Computed values

BaCaBeN2 [Cmcm, No. 63]
functional: PET-OMAD-S (machine-learned potential)
remark: doubtful: the cell and its end members may not have kept one structure
energy relative to the composition-weighted average of Ba2BeN2 and Ca2BeN2 in their I4/mmm forms: 86.34 meV atom⁻¹